Simulation summary

formula	space group	system	functional	remark	result
In-Ga-Zn oxide (amorphous, 4:1:1 metal atomic ratio)	-	O atom (bonded to 4 In; 2.82 Å from the defect) at interstitial H (charge -1; as a hydroxyl; nearest metals Zn at 2.5 Å, In at 2.5 Å, In at 2.7 Å, In at 2.8 Å and In at 3.0 Å)	r2SCAN meta-GGA	such values missed their lab check; a learned potential made the glass; metals trap two of the electrons, and in HSE06 such forms are almost never as stable as charge +1; includes a lasting rearrangement of the glass	quadrupole coupling C_Q of ¹⁷O 4.40 MHz; field-gradient asymmetry η 0.83
wurtzite ZnO(10-10) face after fluorination to 11.9 F atoms per nm²	-	surface Zn atom (bonded to O and 2 F, and to O of the adsorbate; 0.9 Å below the adsorbate-free surface's top heavy atom; one of 2 alike) beside reacted acetylacetone (enol) (split into C5H7O2 (on Zn) and H (on O)), adsorbed at a surface density of 0.75 × 10¹⁴ per cm²	r2SCAN+rVV10	the surface is metastable, as it has a lower form; other products may be lower	bond length Zn-O 1.93 Å; shortest bond length Zn-F 1.98 Å; longest bond length Zn-F 2.01 Å; bond length Zn-O (to the adsorbate) 2.03 Å
formation of cyclo[CCCHCHCCHCHCH]* and H* from cyclo[CCCH2CHCCHCHCH]* on the Rh(100) facet	-	-	optB88-vdW//rev-vdW-DF2	not checked against measurements	reaction energy (each species adsorbed separately) 0.13 eV
RhAl	Pm-3m	vacancy-assisted niobium migration, occupying the Rh lattice site, associated with a missing Rh atom	RPBE on r2SCAN geometries	the same calculation in r2SCAN missed its lab check; an upper bound	activation energy of diffusion at a fixed vacancy concentration 3.14 eV
reaction Pt(acac)2(g) + 3/2 SiH4(g) → Pt(s) + 3/2 SiH3OC(CH3)(CHC(CH3)(O))(g) + 1/2 CH3C(CH2)OH(g) + 1/4 C2H4(g) + 1/2 HCHO(g)	-	acac: acetylacetonate	ωB97M(2) with measured sublimation enthalpies	the same calculation in ωB97M-V missed its lab check	reaction enthalpy at 298 K -1.25 eV
In-Ga-Zn oxide (amorphous, 1:3:6 metal atomic ratio)	-	O atom (neighbours Ga at 1.89 Å (which has 4 O), Zn at 1.93 Å (4 O), In at 2.07 Å (6 O)), defect-free quenched configuration #5, spectral broadening 1 eV, measured ZnO peak used as the energy calibration standard	r2SCAN with a full core hole	such values missed their lab check; a learned potential made the glass	onset of the O K-edge absorption (where the cross-section reaches 0.25 Mb) 532.02 eV; centroid of the O K-edge absorption (over 528 to 548 eV) 538.64 eV; peak energy of the O K-edge absorption (1st of 4 peaks) 533.7 eV; peak energy of the O K-edge absorption (2nd of 4 peaks) 535.8 eV; peak energy of the O K-edge absorption (3rd of 4 peaks) 538.2 eV; peak energy of the O K-edge absorption (4th of 4 peaks) 541.3 eV
solute Cu at the coherent Ir(111)/Ru(0001) heterointerface	-	solute coverage 1 atom per 0.77 nm², 1:1 coincidence cell, 0° rotation, Ru strained 0.5% and 0.5%	r2SCAN meta-GGA	not checked against measurements; an idealized interface, with no sites tried inside the Ru; the conductor would break within itself first	free-surface segregation energy from a substitutional site in bulk Ir (negative if bound) (solute on the Ru fracture surface) 0.04 eV
V_O–F complex near the a-HfO2/a-InGaZnO4 interface	-	depth in a-HfO2 = 1.9 Å, relative to interface 1	HSE06 hybrid DFT	one site in one model; includes a wider rearrangement of the stack; a lower state of another sort isn't counted; a lower structure may be missing; not checked against measurements	binding energy (positive if bound) relative to interstitial F 5.5 Å into the amorphous HfO2 (Fermi level at the VBM of amorphous InGaZnO4) 0.65 eV; binding energy (positive if bound) relative to interstitial F 5.5 Å into the amorphous HfO2 (Fermi level at mid-gap of amorphous InGaZnO4) 0.65 eV
alpha-Al2O3	-	platinum dopant on an aluminum site (Pt_{Al}), orientationally averaged, 1×10²⁰ cm⁻³ defects in the -3 charge state, Pt displaced from the lattice site on relaxation, without phonon–carrier scattering	PBEsol (partly with r2SCAN force constants) + T-matrix and Boltzmann transport	the same calculation in r2SCAN missed its lab check on dopants that give free carriers; the defect's scattering is probably a little low; may not be converged in the phonon mesh	lattice thermal conductivity at 300 K (free paths limited by boundaries to 20 nm) 8.77 W/(m K); lattice thermal conductivity at 300 K (free paths limited by boundaries to 100 nm) 12.0 W/(m K); lattice thermal conductivity at 300 K (free paths limited by boundaries to 1000 nm) 15.5 W/(m K)
Al(CH3)3* → Al(CH3)2* + CH3* on Cl-precovered (7.8 nm⁻²) Al/Ir-terminated IrAl(110)	-	1.02 nm² of surface per periodic cell	harmonic transition-state theory on RPBE//rev-vdW-DF2	the layer rearranges into a higher form than its reference, and a lower one may exist; it may split as it lands; only an estimate, as no saddle converged; the reactant is unbound in this method, so this means little	log10 of the forward rate constant in s⁻¹ (200 °C) 10.4; log10 of the forward rate constant in s⁻¹ (300 °C) 10.9; log10 of the forward rate constant in s⁻¹ (400 °C) 11.2
amorphous indium-zinc oxide (1:5 In:Zn)	-	H atom (neighbours Zn at 1.60 Å (which has 2 O), In at 1.92 Å (4 O); nearest O at 2.43 and 2.47 Å) at an O vacancy holding two H (charge 0; as two H on metals; the missing O was bonded to 2 In and 2 Zn; nearest metals Zn at 1.9 Å, In at 2.2 Å, In at 2.5 Å, Zn at 2.7 Å and Zn at 3.6 Å)	r2SCAN meta-GGA	such values missed their lab check, which had only other elements; a learned potential made the glass	quadrupole coupling C_Q of ²H 0.061 MHz; field-gradient asymmetry η 0.45
α-quartz SiO2(10-10) at 7.6 vicinal silanol groups/nm²	-	etch step (*O)2SiF2 + Cl2(g) → (*O)SiClF2 + *OCl (Cl2 breaking the Si-O back bond; once the site has reacted with 1 HF), computational cell spanning 1.31 nm² in the surface plane	HSE06-D3(BJ)//r2SCAN+rVV10	not checked against measurements	adsorption energy before reaction (negative if bound) -0.33 eV; reaction energy (from the separated reactants to the product) 2.10 eV; reaction energy (from the separated reactants to the product, at the best site found) 1.75 eV